Calculated properties

PBEsol gives the Σ77 (645)[11-2] symmetric tilt grain boundary in diamond-cubic Si (remark: from thin grains and few k-points, so it can be tenths of an eV off; may depend on the cell's size) a highest occupied level relative to the bulk valence band maximum of -0.01 eV and a lowest unoccupied level relative to the bulk conduction band minimum of 0.06 eV.
harmonic transition-state theory on rev-vdW-DF2 predicts that *SiFN(CH3)2 → *N(CH3)2 + *SiF on the Si-terminated (111) facet of C54-TiSi2 (remark: this method missed its lab check on barriers; a lower minimum than the products' lies just after the saddle) has a log10 of the reverse rate constant in s⁻¹ at 300 °C, per site at unit coverages of 9.8.
r²SCAN+rVV10 predicts that the reaction MoO2Br2 → MoOBr2* + O* at a full inhibitor layer of acetylacetone (enol) (bound by Hacac → C5H7O2* + ½ H2; 3.3 per nm²) on bare Mo(110) (1.54 nm² cell) has a min of the two reacting Mo-O distances at the TS of 1.94 Å, a d_long(Mo-O) of the reacting pairs at the TS of 2.83 Å and a reacting Mo-Mo distance at the TS of 3.18 Å.
harmonic transition-state theory on optB88-vdW//rev-vdW-DF2 gives the reaction Ru(EtCp)(dmpd)* → Ru(dmpd)* + (EtCp)* on Ru(0001) precovered with 7.5 O per nm² (1.59 nm² cell, dmpd: 2,4-dimethylpentadienyl) (remark: the same calculation in rev-vdW-DF2 missed its lab check on clean surfaces' barriers; DFT didn't follow the whole path; may be too fast, as any rise to the separated fragments isn't counted) a log10 of the forward rate constant in s⁻¹ at 200 °C of -1.8, a log10 of the forward rate constant in s⁻¹ at 300 °C of 0.8 and a log10 of the forward rate constant in s⁻¹ at 400 °C of 2.7.
transition-state theory on rev-vdW-DF2//r²SCAN+rVV10 predicts that Mo(C6H6)2 adsorbed on OH/NH-covered β-Si3N4(0001), with 6.0 OH nm⁻² and 6.0 NH nm⁻² (lateral cell area 1.50 nm², under 10 Pa of gas) (remark: not checked against measurements; a structure isn't fully relaxed; the slab has a lower form) has a log10 of the equilibrium fractional coverage of the molecular (non-dissociated) precursor state at 250 °C, ignoring its reactions of -8.0.
rev-vdW-DF2 gives an ordered monolayer of the thiol C6H6S (R-SH → RS* + H*, R = phenyl, H* on a surface anion) on bare anatase TiO2(101) (3.45 molecules per nm², 2 per cell) (remark: this kind of calculation missed its lab check; such changes were mostly too negative) a WF shift vs. uncoated substrate (flat-band vacuum-level step) of -0.50 eV.
PBE0-D3(BJ)//ωB97X-D3(BJ) gives the gas-phase DI process e⁻ + B(SiH3)2 → 2e⁻ + B(SiH3)⁺ + SiH3 (remark: not checked against measurements) a thermodynamic threshold energy at 0 K of 11.61 eV.
ωB97M-V without VV10//ωB97X-D3(BJ) predicts that gaseous GeF4(NHMe2) (name: (dimethylamine)tetrafluorogermanium) has a molecular dipole moment of 6.97 D.
ωB97X-D3(BJ) gives the pre-reaction complex of the gas-phase reaction WCl5 + Si(O)(OSiH3)2 → W(OSiCl(OSiH3)2)Cl4 (doublet; second reactant: a molecular model of a silanone, which is an Si=O; surface modeled: silica) a relative entropy at 298 K and 1 bar (vs. separated reactants) of -197.3 J/(mol K), an additional inter-reactant W–Si bond distance of 3.25 Å, a Mayer bond order of the additional W–Si bond between the two reactants of 0.18, an additional inter-reactant W–H bond distance of 1.94 Å, a Mayer bond order of the additional W–H bond between the two reactants of 0.32 and a sum of Hirshfeld atomic charges Σq over the fragment from reactant 1 of 0.24 e.
r2SCAN predicts that an In atom (bonded to 6 O; 2.88 Å from the defect) at interstitial H (charge -1; as a hydroxyl; nearest metals In at 2.7 Å, In at 2.8 Å, In at 2.8 Å, In at 2.8 Å and In at 2.9 Å) in amorphous In-Zn mixed oxide with a molar In-to-Zn ratio of 5:1 (remark: not checked against measurements; a learned potential made the glass; metals trap two of the electrons, and in HSE06 such forms are almost never as stable as charge +1; includes a lasting rearrangement of the glass; without the cell's charged background, about 0.2 eV higher per unit of positive charge; with the core hole its sign may differ) has an initial-state In 1s core-level binding energy shift relative to the In average in the defect-free film of 0.06 eV and an In 1s BE shift (initial state only, same atom, defective minus pristine) of 0.15 eV.
HSE06 on r²SCAN geometries predicts that an O atom (neighbours Zn at 1.99 Å (which has 4 O), Zn at 2.01 Å (4 O), In at 2.13 Å (6 O), In at 2.24 Å (5 O); 3.48 Å from the defect) at an O vacancy holding one H (charge 0; as H on metal; the missing O was bonded to 2 In, 1 Ga and 1 Zn; nearest metals In at 1.7 Å, In at 1.8 Å, Ga at 2.5 Å, Zn at 2.6 Å and Zn at 3.2 Å) in amorphous phase of In-Ga-Zn-O with 2:1:3 cation stoichiometry (remark: not checked against measurements; a learned potential made the glass; this form is never the stable one in HSE06) has a ¹⁷O Fermi contact term of -26.6 MHz, a smallest-magnitude principal value of the ¹⁷O hyperfine tensor of -17.4 MHz, a ¹⁷O hyperfine coupling Ayy (intermediate-magnitude principal value) of -17.5 MHz and a ¹⁷O hyperfine tensor eigenvalue of greatest magnitude of -44.8 MHz.
r²SCAN+rVV10 predicts that the etch step (*O)3SnF + HCl(g) → (*O)2SnClF···*OH (HCl adding across the Sn-O back bond; Sn in place of the reacting Si atom) on hydroxylated α-cristobalite SiO2(101) (4.9 OH/nm², single silanols) (in-plane cell area of 1.63 nm²) has an outward supercell dipole with surface-bound products minus that of the starting surface of -0.07 e Å.
r²SCAN+rVV10 gives the reaction H* + H* → H2(g) (recombinative desorption) at the two atoms of the upper terrace's last dimer (Si-H and Ge-H) on 2×1-reconstructed Si(001) with rebonded SB steps and no spectator adsorbates (surface supercell of 4.73 nm²) (remark: not checked against measurements; other bonds change too; the steps were kept buckled, though a level form with spins is lower in some methods) a reaction energy to the separated products of 1.57 eV.
transition-state theory on r²SCAN+rVV10 predicts that the reaction MoOCl3* + H2 → MoHOCl2* + HCl on amorphous HfO2 surface with 6.7 OH groups per nm² following the reaction MoOCl4 → MoOCl3* + Cl* (lateral cell area 1.19 nm², under 10 Pa of gas) (remark: not checked against measurements; a lower path may exist; one patch of a glass that a learned potential made; the precursor's own reaction is doubtful; the reference surface relaxed to a lower form) has an Arrhenius activation energy for reaction from the adsorbed state (250 °C) of 1.17 eV, a lg(A/s⁻¹) for the forward reaction of the adsorbed reactant, T = 250 °C of 8.7, a lg(k/s⁻¹) for the reaction starting from the adsorbed state, 250 °C of -2.6 and a lg of the reactive collision probability at the surface at 250 °C of -14.5.
LDA + Landauer transport predicts that manganese on the Al sublattice at the Σ3 (111)[1-10] symmetric tilt grain boundary in RuAl with the CsCl structure (3.24 solute atoms/nm²) (remark: the same calculation in r2SCAN missed its lab check on pure metals' clean boundaries; the solute hardly binds there; the solute's site lies off the boundary plane; what a magnetic solute adds depends strongly on the functional; may not be converged) has an increase in resistance-area product over the clean boundary of 0.13 fΩ m², an area-normalized resistance of 1.62 fΩ m², a mean probability of electron backscattering at the interface of 69.1 % and an area-normalised Landauer conductance, G/A of 0.4273 ×10¹⁵ S/m².
r²SCAN+rVV10//rev-vdW-DF2 predicts that dissociation of adsorbed TiHCl3 into TiCl3* and H* on Al-terminated Al3Ti(110) (remark: the same calculation in rev-vdW-DF2 missed its lab check; may include the slab's own magnetism) has an Ea from the adsorbed reactant of 0.73 eV.